Calculated properties

[r2SCAN meta-GGA] (001) Mg5RhPd5Pb surface (space group P4/mmm, no. 123) (remark: on (001), S nearest to Pb, H to Pd): E_a(H2S* dissociation, r2SCAN) = 0.55 eV, H2S dissociation barrier starting from the gas-phase molecule at the r2SCAN level = 0.38 eV, E_TS(H2S dissociation, r²SCAN) = 0.38 eV
[r2SCAN meta-GGA] (100) Pd3AsSe2S3 surface (space group P212121, no. 19) (remark: on (100), S next to Pd, H to S): E_a(H2S* dissociation, r2SCAN) = 0.32 eV, E_TS(H2S dissociation, r²SCAN) = -0.56 eV, r2SCAN dissociative adsorption energy of H2S (adjacent fragments) = -0.58 eV
[r2SCAN meta-GGA] MnPd6Bi (space group R-3m), (0001) surface (remark: on (0001), next to Pd): E_a(H2S* dissociation, r2SCAN) = 0.17 eV, E_TS(H2S dissociation, r²SCAN) = -0.27 eV, r2SCAN dissociative adsorption energy of H2S (adjacent fragments) = -0.87 eV
[r2SCAN meta-GGA] (011) MnP-type nickel monosilicide surface (space group Pnma, no. 62) (remark: on (011), S nearest to Si, H to Ni): E_a(H2S* dissociation, r2SCAN) = 0.02 eV, E_TS(H2S dissociation, r²SCAN) = -0.33 eV
[r2SCAN meta-GGA] (112) MnPd2Zn surface (space group I4/mmm, no. 139) (remark: on (112), S next to Mn, H to Pd): E_a(H2S* dissociation, r2SCAN) = 0.17 eV, E_TS(H2S dissociation, r²SCAN) = -0.32 eV
[r2SCAN meta-GGA] (011) orthorhombic nickel monogermanide surface (space group Pnma, no. 62) (remark: on (011), S next to Ni, H to Ge): E_a(H2S* dissociation, r2SCAN) = 0.19 eV, E_TS(H2S dissociation, r²SCAN) = -0.12 eV
[r2SCAN meta-GGA] (0001) CoNi2 surface (space group P-3m1, no. 164) (remark: on (0001), nearest to Ni): E_a(H2S* dissociation, r2SCAN) = 0.08 eV, E_TS(H2S dissociation, r²SCAN) = -0.41 eV
[r2SCAN meta-GGA] (100) NiBe3 surface (space group Pmma, no. 51) (remark: on the second side of (100), nearest to Be and Ni): E_a(H2S* dissociation, r2SCAN) = 0.27 eV, E_TS(H2S dissociation, r²SCAN) = -0.18 eV